| crystal | symmetry | system | functional | remark | result |
|---|---|---|---|---|---|
| PbPdIrO6 | P-31c | - | r2SCAN | - | splitting between the top valence band and the next same-spin band 0.56 eV |
| orthorhombic PdPtAu14 | Amm2, orthorhombic | - | r2SCAN | - | DOS at the Fermi level 0.30 per eV per atom |
| tetragonal MnRh2Pt | P4/mmm, tetragonal | - | r2SCAN | - | DOS at the Fermi level 0.69 per eV per atom |
| La2GeBrCl | P3m1 | - | r2SCAN+rVV10 shifted to the HSE06 gap | - | refractive index for 589 nm light polarised normal to the c axis 2.51; nc(589 nm) 3.58 |
| monoclinic Bi2NiF8 | C2/m, monoclinic | - | HSE06 | - | maximum absolute site-projected moment within Ni spheres 1.77 μ_B |
| Sr3Fe3TaSi2O14 | P321 | - | r2SCAN+U | - | average net Bader charge per Sr atom 1.68 e; average net Bader charge per Fe atom 1.89 e; average net Bader charge per Ta atom 3.02 e; average net Bader charge per Si atom 3.30 e; average net Bader charge per O atom -1.45 e |
| monoclinic VO2(IO3) | Cc, monoclinic | - | r2SCAN+rVV10 | - | zz component of the V electric-field-gradient tensor in its principal axis system -6.72 ×10²¹ V/m²; EFG asymmetry (V) 0.53; V quadrupolar coupling magnitude 8.45 MHz; highest zero-field quadrupole resonance frequency of the V nuclei 1.76 MHz; zz component of the I electric-field-gradient tensor in its principal axis system -58.9 ×10²¹ V/m²; EFG asymmetry (I) 0.38 |
| Mg2Au6Sn | C2/m | 119Sn Mössbauer spectrum | r2SCAN | - | isomer shift at Sn nuclei (CaSnO3 or SnO2 standard) 2.01 mm/s; Sn quadrupole splitting -0.55 mm/s; zz component of the Sn electric-field-gradient tensor in its principal axis system 6.17 ×10²¹ V/m²; EFG asymmetry (Sn) 0.65 |
| monoclinic Ni3Cu2Ga2 | C2/m, monoclinic | - | r2SCAN | metallic, and in good metals electrons carry most of the heat | K/G 3.27; longitudinal acoustic velocity 5.12 km s⁻¹; shear wave velocity 2.38 km s⁻¹; average elastic wave velocity vm 2.69 km s⁻¹; ΘD 352 K; κL,min 1.1 W/(m K) |
| tetragonal IrZn2 | P4/mmm, tetragonal | - | r2SCAN | - | interband contribution to ε2 at 0.5 eV 35; interband contribution to ε2 at 0.75 eV 27; interband contribution to ε2 at 1 eV 15; interband contribution to ε2 at 1.25 eV 9.7; interband contribution to ε2 at 1.5 eV 7.1; interband contribution to ε2 at 2 eV 6.0 |
| orthorhombic Hf4PdZn | Cmmm, orthorhombic | - | r2SCAN | - | 5d orbital population per Hf atom (occupied states) 3.1; normalized first moment of the occupied Hf 5d projected density of states about EF -1.90 eV; 4d orbital population per Pd atom (occupied states) 9.2; normalized first moment of the occupied Pd 4d projected density of states about EF -3.76 eV; 3d orbital population per Zn atom (occupied states) 9.9; normalized first moment of the occupied Zn 3d projected density of states about EF -7.52 eV |
| monoclinic Tl3Cu2HgF9 | C2, monoclinic | - | r2SCAN+U | - | magnitude of the spin contribution to the copper magnetic moment in the presence of SOC 0.79 μ_B |
| monoclinic TiSbS2 | C2/c, monoclinic | - | r2SCAN | - | interband contribution to ε2 at 3 eV 6.6; interband contribution to ε2 at 5 eV 8.0 |
| tetragonal Ba2Pt4ZnSb3 | P-4m2, tetragonal | - | r2SCAN | - | reflectance at 450 nm 38 %; reflectance at 550 nm 54 %; reflectance at 633 nm 54 %; reflectance at 650 nm 53 % |
| trigonal Ra3CdNb2O9 | P-3m1, trigonal | - | HSE06 | - | computed energy gap 4.5 eV |
| rhombohedral Ba2AuZn | R3m, rhombohedral | - | r2SCAN+rVV10 | - | formation energy from the elements -0.5 eV/atom |
| orthorhombic SrPd2Al3 | Cmcm, orthorhombic | - | r2SCAN | - | 4d orbital population per Pd atom (occupied states) 9.3; normalized first moment of the occupied Pd 4d projected density of states about EF -3.92 eV; 3p orbital population per Al atom (occupied states) 2.4; normalized first moment of the occupied Al 3p projected density of states about EF -2.93 eV |
| monoclinic LaCuTeSe | P2_1/c, monoclinic | - | r2SCAN+rVV10 | - | single-crystal elastic constant C44 41.2 GPa; single-crystal elastic constant C55 29.0 GPa; single-crystal elastic constant C66 38.9 GPa; single-crystal elastic constant C15 -1.6 GPa; single-crystal elastic constant C25 -1.1 GPa; single-crystal elastic constant C35 -2.7 GPa |
| hexagonal V2GeN | P6_3/mmc, hexagonal | - | r2SCAN | - | σ_abs/V for a small spherical nanoparticle in water at λ = 400–700 nm 17 μm²/μm³; σ_abs/V for a small spherical nanoparticle in water at λ = 700–1350 nm 4.2 μm²/μm³ |
| orthorhombic Y6Ag5Au | Cmmm, orthorhombic | - | r2SCAN | - | CIE L* 70; a* 7; CIELAB yellow-blue coordinate b* 10; CIE 1976 a,b chroma 12 |
| ZnMo2O4 | P1 | - | r2SCAN+U | - | single-crystal elastic constant C24 10.8 GPa; single-crystal elastic constant C25 -2.2 GPa; single-crystal elastic constant C26 -4.9 GPa; single-crystal elastic constant C34 7.1 GPa; single-crystal elastic constant C35 4.1 GPa; single-crystal elastic constant C36 -5.2 GPa |
| tetragonal FePd6Cu | P4/mmm, tetragonal | - | r2SCAN | - | Re(ε) at 633 nm -16; Im(ε) at 633 nm 25 |
| trigonal SrMgAl2Ge2 | P-3m1, trigonal | - | r2SCAN | - | Re(ε) at 633 nm 0.93; Im(ε) at 633 nm 23 |
| rhombohedral Tl2InBr3 | R-3c, rhombohedral | - | r2SCAN+rVV10 | - | ab-plane hole mass 0.51 m0; c-axis hole mass mh,c 0.27 m0 |
| monoclinic MgAl2TeS6 | C2/c, monoclinic | - | r2SCAN | - | zz component of the Mg electric-field-gradient tensor in its principal axis system -0.76 ×10²¹ V/m²; EFG asymmetry (Mg) 0.42; Mg quadrupolar coupling magnitude 3.64 MHz; highest zero-field quadrupole resonance frequency of the Mg nuclei 1.06 MHz; zz component of the Al electric-field-gradient tensor in its principal axis system 1.83 ×10²¹ V/m²; EFG asymmetry (Al) 0.19 |
| hexagonal MoGaAl4 | P6_322, hexagonal | - | r2SCAN | - | molybdenum 4d density of states at the Fermi energy per eV per molybdenum atom 0.45; gallium 4s density of states at the Fermi energy per eV per gallium atom 0.019; gallium 4p density of states at the Fermi energy per eV per gallium atom 0.10; aluminum 3p density of states at the Fermi energy per eV per aluminum atom 0.055 |
| tetragonal Y3ScAg4 | P4/mmm, tetragonal | - | r2SCAN | - | average volume of yttrium atoms by Bader partitioning 17.1 Å^3; average volume of scandium atoms by Bader partitioning 12.5 Å^3; average volume of silver atoms by Bader partitioning 29.7 Å^3 |
| CuAl2Se3S | P1 | - | r2SCAN | - | single-crystal elastic constant C11 51.5 GPa; single-crystal elastic constant C12 27.1 GPa; single-crystal elastic constant C13 37.7 GPa; single-crystal elastic constant C22 56.4 GPa; single-crystal elastic constant C23 37.6 GPa; single-crystal elastic constant C33 58.5 GPa |
| weberite-type La3TaO7 | - | - | r2SCAN | - | hole effective mass along b 1.1 m0; hole effective mass along a 3.8 m0; c-axis hole mass mh,c 5.6 m0 |
| monoclinic K3NpV2Se6 | C2/m, monoclinic | - | r2SCAN+rVV10 | - | V–Se nearest-neighbor distance 2.65 Å; Np–Se nearest-neighbor distance 2.82 Å; K–Se nearest-neighbor distance 3.15 Å |
| monoclinic K4V2O5Se2 | C2/m, monoclinic | - | r2SCAN | - | zz component of the V electric-field-gradient tensor in its principal axis system -4.02 ×10²¹ V/m²; EFG asymmetry (V) 0.89; V quadrupolar coupling magnitude 5.06 MHz; highest zero-field quadrupole resonance frequency of the V nuclei 0.991 MHz; zz component of the Se electric-field-gradient tensor in its principal axis system -11.6 ×10²¹ V/m²; EFG asymmetry (Se) 0.90 |
| monoclinic BaYAlTe4 | P2_1/m, monoclinic | - | r2SCAN+rVV10 | - | volume 34 Å3/atom |